Computed values

Q: What does DFT (PBEsol) give for trigonal potassium silver rhenium bromide KAgReBr6 (P312)?
A: The volume is 32.6 Å3/atom.

Task: estimate the PET-OMat-S+D3(BJ) (machine-learned potential) result for Cs_i[0] in orthorhombic cesium rubidium gold phosphide CsRbAuP (Ama2) (32-atom simulation cell, with respect to the elemental phases).
Answer: E_f 1.62 eV

Task: estimate the DFT (PBEsol) result for hexagonal Nb-Fe-Al compound Nb2Fe3Al (P63/mmc).
Answer: formation energy per atom -0.30 eV atom⁻¹

Task: estimate the r2SCAN+rVV10 result for a (1 1 0)-oriented monoclinic yttrium nickel fluoride Y2NiF8 surface (C2/m) (d_slab = 11.0 Å).
Answer: calculated electronic band gap 3.26 eV

Q: What does r2SCAN+rVV10 give for rhombohedral PdCoGe2Si2 (R3m)?
A: The calculated electronic band gap is 0.00 eV.

Q: What does DFT (PBEsol) give for Br substituting for S (8-fold site) in Rb6HgS4 (P63mc) (1 in 16) (remark: doubtful: the moment doesn't fit the electron count, so bands are partly filled on this k-mesh)?
A: The net μ_spin per cell is 0.555 μ_B and the highest spin moment of any atom is 0.014 μ_B.

Task: estimate the optPBE-vdW result for a neutral Ti vacancy in Ti2TaAl3 (Cmmm) (36-atom cell, from the pure elements) (remark: doubtful: it includes the strain energy of another functional's geometry).
Answer: E_f 2.05 eV

Q: What does mBEEF give for a (1 0 1)-oriented tetragonal Rh-Pd-Ga compound Rh4PdGa5 surface (P4/mmm) (d_slab = 11.6 Å)?
A: The D(E) averaged from about 0.2 eV below to about 0.2 eV above E_F is 0.449 states/eV per atom.

Task: estimate the PBEsol+DMFT result for vanadium replacing titanium in 1T-TiS2 (site fraction 1/9).
Answer: largest screened d-shell local moment in the paramagnetic phase 1.430 μ_B and maximum equal-time d-shell moment 2.150 μ_B

Experiment gives In0.5Al0.5N (alloy, wurtzite, P63mc) an optical gap of 2.56 eV (film, sputtered on sapphire, degenerate n-type 10^20-10^21 cm-3, Burstein-Moss shifted).
Task: estimate the r2SCAN+rVV10 result for monoclinic ordered In0.5Al0.5N (Cm).
Answer: calculated widest gap in the density of states around E_F 1.713 eV and calculated gap between the highest occupied and lowest unoccupied levels 1.713 eV

Task: estimate the r2SCAN meta-GGA result for the (10-10) surface of Mg3NiIn3Ge2 (P-62m) (12.5 Å film).
Answer: surface energy σ 0.61 J/m²

Q: What does r2SCAN meta-GGA give for Mo_Ta in tetragonal sodium lithium tantalum sulfide Na2LiTaS4 (P-42m) (site fraction 1/4)?
A: The lattice parameter a is 6.859 Å, the c is 6.070 Å, the average nearest-neighbor distance at the 4-coordinate dopant site is 2.242 Å and the lattice volume change on a per-atom basis is -0.589 %.

Task: estimate the DFT (PBEsol) result for Sr3YZn4 (P4/mmm) (remark: without LO-TO splitting).
Answer: highest-frequency Γ mode without LO–TO splitting 140 cm⁻¹

Q: What does DFT (PBEsol) give for hexagonal Co-Pd-Ni compound Co3PdNi2 (P-6m2)?
A: The lowest q = 0 optical phonon frequency ν_opt (minus sign if imaginary) is 72.44 cm⁻¹.

Q: What does r2SCAN meta-GGA give for V_Sn[0] (site 2 of 5) in monoclinic tin germanide Sn5Ge9 (Cm) (simulation box of 42 atoms)?
A: The average outward displacement of the defect's nearest neighbors is -0.463 Å and the maximum displacement of a host atom from its unrelaxed position is 0.493 Å.

Q: What does r2SCAN meta-GGA give for V_Sn[0] in hexagonal nickel tin antimonide Ni2SnSb (P-6m2) (simulation box of 32 atoms)?
A: The average outward displacement of the defect's nearest neighbors is 0.045 Å and the maximum displacement of a host atom from its unrelaxed position is 0.075 Å.

Q: What does mBEEF give for Ti_V (site 3 of 3) in tetragonal Ta-V-Rh compound Ta4V3Rh (P4/mmm) (site fraction 1/12) (remark: doubtful: it includes the strain energy of another functional's geometry)?
A: The energy of substitution is 0.46 eV.

Task: estimate the MACE-MPA-0 (machine-learned potential) result for orthorhombic RbO2Cl (Cmcm).
Answer: volume 21.3 Å3/atom

Q: What does HSEsol give for a (1 0 0)-oriented tetragonal Mn-Co compound MnCo3 surface (I4/mmm) (d_slab = 5.2 Å)?
A: The D(E) averaged from about 0.2 eV below to about 0.2 eV above E_F is 0.197 states/eV per atom, the electron spin polarization in an energy window around E_F is 10.35 % and the highest spin moment of any atom is 4.111 μ_B.

Task: estimate the HSE06 hybrid DFT result for V_Sc[0] in monoclinic yttrium scandium oxide Y4Sc2O9 (C2/m) (30-atom simulation cell, with respect to the elemental phases).
Answer: E_f 10.98 eV

Task: estimate the OFR2 result for orthorhombic Ni-In-Sn compound Ni8InSn2 (Immm).
Answer: D(E) averaged from about 0.4 eV below to about 0.4 eV above E_F 0.942 states/eV per atom

Task: estimate the HSE06 hybrid DFT result for La2Cu6P3 (P-62m).
Answer: calculated electronic band gap 0.00 eV

Q: What does TASK give for orthorhombic BrI (Cmcm)?
A: The directionally averaged hole effective mass (harmonic mean) is 1.400 m₀.

Task: estimate the r2SCAN+D3(BJ)-ATM result for Na_Mg in triclinic barium magnesium aluminum arsenide Ba2MgAl2As4 (P-1) (site fraction 1/4).
Answer: energy of substitution 0.68 eV

Q: What does r2SCAN meta-GGA give for Cr_Hg in wurtz-stannite HgCu2SiS4 (site fraction 1/4)?
A: The lattice parameter a is 7.625 Å, the lattice constant b is 6.374 Å, the c is 6.247 Å, the average nearest-neighbor distance at the 4-coordinate dopant site is 2.431 Å and the lattice volume change on a per-atom basis is -1.237 %.

Task: estimate the DFT (PBEsol) result for the (110) surface of ZrAg4 (I4/m) (9.2 Å film).
Answer: surface energy σ 1.44 J/m²

Task: estimate the evGW@r2SCAN result for Sn_Si[0] (4-fold site) in rhombohedral ordered Sn1.5Ge0.5SiN4 (R3m) (simulation box of 28 atoms).
Answer: calculated widest gap in the density of states around E_F 2.472 eV and calculated gap between the highest occupied and lowest unoccupied levels 2.472 eV

Q: What does HSE06 hybrid DFT give for V_S[0] (site 2 of 4) in orthorhombic tantalum niobium rhenium sulfide TaNb2ReS8 (Imm2) (simulation box of 24 atoms)?
A: The D(E) averaged from about 0.4 eV below to about 0.4 eV above E_F is 0.166 states/eV per atom.

Task: estimate the r2SCAN meta-GGA result for a neutral Ni vacancy in Mg3NiO4 (Cmmm) (32-atom cell).
Answer: calculated gap between the highest occupied and lowest unoccupied levels 0.000 eV

Q: What does r2SCAN meta-GGA give for a (11-20)-oriented rhombohedral Hf2PSe surface (R3m) (d_slab = 5.4 Å)?
A: The vacuum work function is 3.68 eV.

Q: What does PET-OMat-S (machine-learned potential) give for orthorhombic potassium gallium hydride KGaH2 (Cmcm)?
A: The isotropic shear modulus μ (Hill approximation) is 11.54 GPa, the Young's modulus (Voigt–Reuss–Hill average) is 28.68 GPa, the VRH Poisson's ratio is 0.242, the polycrystalline longitudinal sound velocity is 3.714 km/s, the v_t (polycrystal) is 2.166 km/s and the Θ_D (elastic) is 269.4 K.

Q: What does WC give for Nb4Mo3Ru7 (P2/m)?
A: The D(E) averaged from about 0.4 eV below to about 0.4 eV above E_F is 0.714 states/eV per atom.